Relaxed structures from a DFT study of interstitial Zn at the P core of the Lomer edge dislocation in GaP (F-43m)

They can include metastable forms and reference structures, such as a clean host or a free molecule. Learned potentials proposed many of the starting structures, and made any amorphous part.

The host after the guest has left (280 Ga and 280 P atoms), relaxed in r2SCAN:
560
Lattice="19.1433 -19.3605 -1.9294 19.1434 19.3605 1.9258 0 0 15.4207" pbc="T T T"
Ga 19.184 -17.302 -0.003
P 17.392 -15.851 -0.01
P 21.196 -15.921 -0.004
Ga 19.672 -11.772 -0.006
Ga 23.504 -11.818 -0.006
Ga 15.918 -11.679 -0.003
Ga 12.151 -11.52 0
P 25.494 -10.478 -0.005
P 21.605 -10.394 -0.004
P 10.211 -10.263 0.001
P 14.081 -10.269 -0.003
P 17.826 -10.34 -0.005
Ga 8.285 -6.427 0.005
Ga 12.126 -6.425 -0.001
Ga 15.885 -6.313 -0.005
Ga 19.611 -6.23 -0.002
Ga 23.467 -6.222 0.001
Ga 27.377 -6.181 -0.001
Ga 31.332 -6.181 0
P 10.208 -5.177 0.002
P 6.456 -5.031 0.006
P 13.958 -5.028 -0.003
P 17.668 -4.846 0
P 21.479 -4.833 0.001
P 25.365 -4.786 0.002
P 33.343 -4.786 0.002
P 29.355 -4.729 -0.045
Ga 8.987 -1.205 0.003
Ga 11.415 -1.207 0
Ga 5.318 -0.795 0.002
Ga 15.095 -0.797 0.001
Ga 1.467 -0.719 0.001
Ga 18.951 -0.72 0.002
Ga 22.83 -0.683 0.001
Ga 35.878 -0.681 -0.003
Ga 26.732 -0.599 -0.006
Ga 31.978 -0.598 -0.008
P 18.815 -18.639 1.926
Ga 21.412 -14.554 1.924
Ga 17.603 -14.501 1.925
P 23.417 -13.211 1.925
P 19.558 -13.135 1.923
P 15.842 -12.999 1.925
Ga 10.209 -8.976 1.929
Ga 14.079 -8.978 1.924
Ga 17.838 -9.002 1.923
Ga 21.618 -9.003 1.925
Ga 25.498 -9.043 1.923
P 8.273 -7.715 1.931
P 12.147 -7.714 1.926
P 15.952 -7.629 1.923
P 19.7 -7.598 1.925
P 23.542 -7.622 1.93
P 27.412 -7.599 1.931
Ga 10.198 -3.904 1.929
Ga 6.562 -3.723 1.935
Ga 13.844 -3.719 1.923
Ga 17.473 -3.491 1.928
Ga 21.288 -3.462 1.934
P 8.451 -2.446 1.929
P 11.953 -2.449 1.93
P 4.913 -2.132 1.93
P 15.501 -2.133 1.93
P 19.282 -2.066 1.931
P 23.13 -2.031 1.936
P 35.577 -2.03 1.933
Ga 7.869 1.824 1.927
Ga 12.539 1.819 1.931
Ga 3.897 2.011 1.927
Ga 16.518 2.007 1.931
Ga 20.378 2.056 1.93
Ga 24.144 2.135 1.924
Ga 34.565 2.137 1.918
Ga 27.702 2.562 1.947
Ga 31.007 2.562 1.946
P 10.208 2.971 1.93
P 6 3.319 1.926
P 14.414 3.312 1.934
P 18.365 3.435 1.933
P 22.172 3.507 1.925
P 25.757 3.764 1.929
P 32.951 3.766 1.925
P 29.354 4.11 1.928
Ga 8.275 7.404 1.926
Ga 12.144 7.404 1.928
Ga 16.056 7.539 1.93
Ga 19.889 7.584 1.932
Ga 23.645 7.68 1.931
Ga 27.414 7.84 1.929
P 10.21 8.86 1.928
P 14.068 8.881 1.928
P 17.957 8.961 1.932
P 21.736 9.016 1.932
P 25.483 9.09 1.931
Ga 23.673 13.044 1.934
Ga 16.098 13.138 1.932
Ga 19.951 13.129 1.931
P 18.084 14.527 1.931
P 21.893 14.513 1.93
Ga 29.357 -3.599 2.029
Ga 25.189 -3.417 1.954
Ga 33.521 -3.417 1.954
P 27.12 -1.937 1.957
P 31.589 -1.937 1.955
Ga 29.355 -0.515 2.01
Ga 15.883 -6.314 3.85
P 24.587 0.833 3.849
P 34.122 0.835 3.844
Ga 19.189 -17.298 3.856
P 21.201 -15.918 3.853
P 17.395 -15.849 3.855
Ga 19.675 -11.77 3.852
Ga 23.511 -11.81 3.854
Ga 15.92 -11.678 3.853
Ga 12.152 -11.519 3.856
P 25.499 -10.468 3.858
P 21.607 -10.392 3.853
P 10.211 -10.263 3.857
P 14.082 -10.268 3.853
P 17.828 -10.34 3.851
Ga 8.285 -6.428 3.859
Ga 12.126 -6.427 3.853
Ga 19.611 -6.229 3.853
Ga 23.483 -6.208 3.859
Ga 27.469 -6.129 3.853
Ga 31.24 -6.129 3.853
P 10.208 -5.178 3.857
P 6.457 -5.031 3.861
P 13.957 -5.029 3.852
P 17.665 -4.847 3.855
P 21.476 -4.834 3.859
P 25.376 -4.785 3.879
P 33.331 -4.786 3.88
Ga 8.987 -1.207 3.858
Ga 11.415 -1.209 3.855
Ga 5.326 -0.794 3.858
Ga 15.087 -0.795 3.856
Ga 1.484 -0.715 3.858
Ga 18.935 -0.716 3.858
Ga 22.804 -0.671 3.869
Ga 35.904 -0.669 3.866
Ga 26.635 -0.585 3.949
Ga 32.076 -0.584 3.948
P 7.429 0.503 3.855
P 12.985 0.496 3.861
P 3.531 0.667 3.855
P 16.886 0.664 3.86
P 20.748 0.719 3.859
P 28.219 1.28 3.889
P 30.491 1.281 3.889
Ga 10.209 4.448 3.857
Ga 6.164 4.708 3.854
Ga 14.25 4.704 3.86
Ga 18.148 4.802 3.861
Ga 21.96 4.856 3.859
Ga 25.66 5.079 3.862
Ga 33.049 5.081 3.857
Ga 29.355 5.348 3.862
P 8.254 5.958 3.857
P 12.165 5.957 3.859
P 16.143 6.144 3.862
P 20.004 6.221 3.86
P 23.722 6.359 3.859
P 27.422 6.561 3.857
P 31.286 6.562 3.854
Ga 10.21 10.314 3.853
Ga 14.066 10.317 3.855
Ga 17.944 10.355 3.86
Ga 21.723 10.355 3.861
Ga 25.482 10.381 3.859
P 16.022 11.737 3.862
P 23.609 11.728 3.86
P 12.152 11.761 3.861
P 19.862 11.759 3.859
Ga 18.276 15.899 3.862
Ga 22.086 15.869 3.859
P 20.278 17.295 3.857
P 29.354 -4.682 4.06
P 18.81 -18.641 5.782
Ga 21.413 -14.553 5.781
Ga 17.605 -14.5 5.784
P 23.419 -13.209 5.781
P 19.56 -13.134 5.781
P 15.845 -12.996 5.783
Ga 10.209 -8.975 5.784
Ga 14.08 -8.977 5.78
Ga 17.84 -9 5.778
Ga 21.623 -8.999 5.781
Ga 25.515 -9.021 5.786
Ga 29.354 -9.024 5.785
P 8.273 -7.714 5.787
P 12.147 -7.713 5.781
P 15.953 -7.628 5.779
P 19.702 -7.597 5.781
P 23.545 -7.619 5.784
P 27.423 -7.574 5.794
Ga 10.197 -3.905 5.784
Ga 6.566 -3.724 5.791
Ga 13.839 -3.72 5.778
Ga 17.461 -3.491 5.782
Ga 21.265 -3.454 5.784
Ga 25.218 -3.322 5.788
Ga 33.491 -3.321 5.787
P 8.453 -2.446 5.785
P 11.951 -2.449 5.785
P 4.922 -2.131 5.785
P 15.492 -2.132 5.785
P 19.263 -2.064 5.785
P 23.094 -2.033 5.786
P 35.613 -2.033 5.783
P 27.078 -1.915 5.777
P 31.63 -1.914 5.775
Ga 7.872 1.826 5.784
Ga 12.537 1.821 5.787
Ga 3.901 2.013 5.784
Ga 16.513 2.009 5.788
Ga 20.373 2.06 5.789
Ga 24.142 2.133 5.799
Ga 34.567 2.135 5.793
Ga 27.697 2.562 5.825
Ga 31.012 2.562 5.824
P 10.208 2.975 5.786
P 6.004 3.322 5.782
P 14.411 3.315 5.79
P 18.36 3.438 5.79
P 22.169 3.508 5.789
P 25.752 3.767 5.792
P 32.956 3.768 5.788
P 29.354 4.108 5.79
Ga 8.278 7.414 5.784
Ga 12.141 7.414 5.786
Ga 16.05 7.547 5.789
Ga 19.886 7.586 5.789
Ga 23.643 7.68 5.788
Ga 27.413 7.841 5.785
P 10.21 8.871 5.787
P 14.064 8.891 5.79
P 17.955 8.963 5.789
P 21.735 9.017 5.788
P 25.482 9.091 5.786
Ga 23.674 13.043 5.789
Ga 19.951 13.13 5.786
Ga 16.081 13.153 5.79
P 18.087 14.526 5.788
P 21.896 14.512 5.786
P 29.354 -4.64 7.557
Ga 26.71 -0.608 7.65
Ga 32.001 -0.607 7.648
Ga 19.183 -17.301 7.709
P 17.388 -15.854 7.713
P 21.196 -15.92 7.708
Ga 19.676 -11.769 7.708
Ga 23.511 -11.809 7.709
Ga 15.922 -11.674 7.708
Ga 12.152 -11.515 7.71
P 25.499 -10.467 7.711
P 21.608 -10.392 7.708
P 10.211 -10.26 7.712
P 14.083 -10.266 7.709
P 17.829 -10.337 7.707
Ga 8.285 -6.427 7.715
Ga 12.126 -6.426 7.709
Ga 15.884 -6.313 7.706
Ga 19.613 -6.228 7.709
Ga 23.49 -6.201 7.707
Ga 27.485 -6.095 7.726
Ga 31.224 -6.094 7.727
P 10.208 -5.178 7.712
P 6.457 -5.031 7.717
P 13.957 -5.029 7.707
P 17.666 -4.846 7.709
P 21.478 -4.834 7.707
P 25.379 -4.778 7.694
P 33.329 -4.778 7.694
Ga 8.987 -1.207 7.715
Ga 11.415 -1.209 7.712
Ga 5.325 -0.794 7.714
Ga 15.088 -0.795 7.712
Ga 1.48 -0.714 7.712
Ga 18.939 -0.715 7.713
Ga 22.819 -0.669 7.707
Ga 35.89 -0.667 7.704
P 7.429 0.503 7.71
P 12.985 0.496 7.716
P 3.529 0.667 7.71
P 16.888 0.663 7.716
P 20.754 0.718 7.715
P 24.614 0.816 7.723
P 34.095 0.818 7.719
P 28.229 1.251 7.718
P 30.48 1.251 7.717
Ga 10.209 4.451 7.713
Ga 6.166 4.711 7.71
Ga 14.248 4.706 7.717
Ga 18.147 4.804 7.717
Ga 21.958 4.857 7.718
Ga 25.656 5.083 7.718
Ga 33.053 5.085 7.714
Ga 29.355 5.356 7.714
P 8.255 5.962 7.713
P 12.164 5.961 7.715
P 16.142 6.146 7.718
P 20.003 6.222 7.718
P 23.719 6.362 7.717
P 27.419 6.565 7.714
P 31.289 6.566 7.711
Ga 14.049 10.339 7.717
Ga 17.939 10.359 7.716
Ga 21.721 10.357 7.716
Ga 25.482 10.382 7.714
P 16.018 11.74 7.716
P 23.609 11.729 7.716
P 12.141 11.786 7.724
P 19.86 11.76 7.714
Ga 18.298 15.907 7.713
Ga 22.098 15.87 7.713
P 20.298 17.297 7.71
Ga 29.356 -3.355 9.52
P 18.789 -18.648 9.634
Ga 21.409 -14.555 9.635
Ga 17.601 -14.503 9.637
P 23.415 -13.212 9.634
P 19.557 -13.135 9.636
P 15.843 -12.997 9.635
Ga 10.209 -8.973 9.64
Ga 14.079 -8.976 9.636
Ga 17.839 -9 9.635
Ga 21.621 -9 9.634
Ga 25.503 -9.034 9.642
P 8.273 -7.713 9.643
P 12.147 -7.712 9.638
P 15.953 -7.628 9.635
P 19.701 -7.597 9.636
P 23.544 -7.62 9.633
P 27.415 -7.587 9.635
Ga 10.197 -3.904 9.64
Ga 6.561 -3.722 9.646
Ga 13.845 -3.719 9.633
Ga 17.476 -3.49 9.636
Ga 21.3 -3.458 9.632
Ga 25.246 -3.385 9.613
Ga 33.464 -3.384 9.612
P 8.451 -2.447 9.64
P 11.954 -2.449 9.641
P 4.911 -2.133 9.639
P 15.502 -2.133 9.639
P 19.288 -2.067 9.638
P 23.147 -2.036 9.632
P 35.56 -2.035 9.629
P 27.152 -1.94 9.602
P 31.557 -1.94 9.6
Ga 7.87 1.825 9.639
Ga 12.539 1.821 9.643
Ga 3.897 2.012 9.639
Ga 16.517 2.008 9.643
Ga 20.38 2.057 9.642
Ga 24.151 2.125 9.641
Ga 34.558 2.128 9.636
Ga 27.705 2.55 9.622
Ga 31.004 2.55 9.621
P 10.208 2.973 9.64
P 6.002 3.321 9.637
P 14.413 3.314 9.645
P 18.365 3.436 9.645
P 22.177 3.504 9.647
P 25.761 3.76 9.641
P 32.948 3.761 9.637
P 29.354 4.106 9.637
Ga 8.279 7.416 9.641
Ga 12.14 7.415 9.643
Ga 16.049 7.548 9.644
Ga 19.886 7.587 9.645
Ga 23.642 7.684 9.643
Ga 27.413 7.844 9.64
P 10.21 8.872 9.642
P 14.063 8.892 9.643
P 17.954 8.964 9.644
P 21.733 9.019 9.644
P 25.481 9.093 9.643
Ga 23.674 13.043 9.645
Ga 19.95 13.131 9.642
Ga 16.075 13.159 9.638
P 18.085 14.526 9.637
P 21.895 14.512 9.64
Ga 26.794 -0.613 11.529
Ga 31.917 -0.612 11.527
Ga 19.174 -17.306 11.56
P 17.375 -15.865 11.56
P 21.189 -15.924 11.561
Ga 19.674 -11.769 11.561
Ga 23.504 -11.817 11.563
Ga 15.917 -11.677 11.562
Ga 12.151 -11.517 11.564
P 25.494 -10.479 11.563
P 21.606 -10.393 11.561
P 10.211 -10.261 11.567
P 14.081 -10.267 11.564
P 17.826 -10.34 11.562
Ga 8.284 -6.426 11.571
Ga 12.127 -6.425 11.565
Ga 15.885 -6.312 11.561
Ga 19.613 -6.228 11.563
Ga 23.473 -6.217 11.56
Ga 27.397 -6.146 11.555
Ga 31.312 -6.147 11.555
P 10.208 -5.177 11.568
P 6.456 -5.03 11.573
P 13.958 -5.028 11.563
P 17.669 -4.846 11.565
P 21.481 -4.833 11.563
P 25.367 -4.781 11.555
P 33.341 -4.782 11.555
P 29.354 -4.667 11.555
Ga 8.986 -1.206 11.569
Ga 11.415 -1.208 11.567
Ga 5.316 -0.795 11.568
Ga 15.096 -0.796 11.566
Ga 1.464 -0.718 11.565
Ga 18.954 -0.72 11.565
Ga 22.843 -0.68 11.558
Ga 35.865 -0.679 11.554
P 7.424 0.501 11.564
P 12.99 0.494 11.571
P 3.518 0.663 11.564
P 16.899 0.66 11.569
P 20.774 0.711 11.567
P 24.658 0.785 11.559
P 34.05 0.787 11.554
P 28.233 1.275 11.555
P 30.475 1.276 11.555
Ga 10.209 4.448 11.568
Ga 6.163 4.708 11.565
Ga 14.251 4.704 11.571
Ga 18.151 4.801 11.571
Ga 21.962 4.854 11.572
Ga 25.66 5.084 11.561
Ga 33.049 5.085 11.556
Ga 29.355 5.353 11.56
P 8.253 5.957 11.566
P 12.165 5.956 11.568
P 16.145 6.143 11.571
P 20.006 6.22 11.573
P 23.721 6.361 11.568
P 27.422 6.565 11.567
P 31.287 6.566 11.563
Ga 10.21 10.326 11.572
Ga 14.06 10.326 11.574
Ga 17.941 10.358 11.569
Ga 21.722 10.357 11.572
Ga 25.482 10.383 11.57
P 16.02 11.739 11.564
P 23.609 11.729 11.572
P 12.149 11.773 11.565
P 19.861 11.76 11.57
Ga 18.264 15.904 11.561
Ga 22.082 15.87 11.567
P 20.273 17.294 11.563
P 18.793 -18.647 13.491
Ga 21.406 -14.558 13.488
Ga 17.6 -14.503 13.483
P 23.412 -13.217 13.489
P 19.555 -13.136 13.486
P 15.84 -12.999 13.49
Ga 10.209 -8.974 13.495
Ga 14.079 -8.977 13.491
Ga 17.838 -9.001 13.489
Ga 21.617 -9.005 13.49
Ga 25.493 -9.045 13.488
P 8.273 -7.714 13.498
P 12.147 -7.713 13.492
P 15.952 -7.628 13.489
P 19.701 -7.597 13.491
P 23.541 -7.622 13.49
P 27.416 -7.592 13.482
Ga 10.198 -3.903 13.495
Ga 6.56 -3.722 13.501
Ga 13.846 -3.718 13.489
Ga 17.479 -3.49 13.492
Ga 21.302 -3.462 13.492
Ga 25.237 -3.397 13.487
Ga 33.472 -3.396 13.487
Ga 29.356 -3.252 13.481
P 8.45 -2.446 13.495
P 11.954 -2.449 13.496
P 4.909 -2.133 13.495
P 15.505 -2.133 13.495
P 19.293 -2.068 13.494
P 23.153 -2.039 13.492
P 35.554 -2.038 13.489
P 27.15 -1.937 13.488
P 31.559 -1.937 13.486
Ga 7.866 1.823 13.493
Ga 12.542 1.818 13.497
Ga 3.891 2.009 13.492
Ga 16.523 2.005 13.496
Ga 20.388 2.052 13.493
Ga 24.171 2.111 13.481
Ga 34.538 2.114 13.475
Ga 27.696 2.562 13.468
Ga 31.013 2.563 13.467
P 10.208 2.97 13.494
P 5.997 3.317 13.491
P 14.418 3.311 13.498
P 18.372 3.432 13.498
P 22.189 3.493 13.495
P 25.755 3.768 13.49
P 32.952 3.769 13.485
P 29.354 4.107 13.488
Ga 8.276 7.405 13.495
Ga 12.143 7.405 13.497
Ga 16.056 7.54 13.499
Ga 19.888 7.587 13.498
Ga 23.646 7.681 13.497
Ga 27.414 7.843 13.494
P 10.21 8.862 13.494
P 14.069 8.88 13.496
P 17.956 8.963 13.497
P 21.736 9.017 13.499
P 25.483 9.092 13.497
Ga 23.672 13.044 13.5
Ga 16.092 13.143 13.491
Ga 19.949 13.131 13.496
P 18.082 14.527 13.492
P 21.892 14.513 13.495
P 7.424 0.501 15.42
P 12.99 0.495 15.426
P 3.519 0.664 15.42
P 16.898 0.66 15.425
P 20.77 0.712 15.424
P 24.637 0.796 15.42
P 34.072 0.798 15.415
P 28.226 1.289 15.407
P 30.483 1.289 15.406
Ga 10.209 4.444 15.422
Ga 6.161 4.705 15.419
Ga 14.253 4.7 15.425
Ga 18.153 4.798 15.424
Ga 21.963 4.855 15.418
Ga 25.663 5.081 15.421
Ga 33.046 5.083 15.417
Ga 29.355 5.348 15.417
P 8.252 5.952 15.421
P 12.166 5.952 15.423
P 16.148 6.138 15.425
P 20.007 6.219 15.423
P 23.724 6.359 15.424
P 27.423 6.563 15.421
P 31.285 6.563 15.417
Ga 10.21 10.307 15.421
Ga 14.071 10.314 15.42
Ga 17.946 10.353 15.425
Ga 21.723 10.356 15.427
Ga 25.482 10.382 15.425
P 16.022 11.736 15.422
P 23.609 11.729 15.426
P 12.148 11.768 15.413
P 19.861 11.76 15.424
Ga 18.261 15.899 15.42
Ga 22.079 15.87 15.423
P 20.268 17.293 15.42
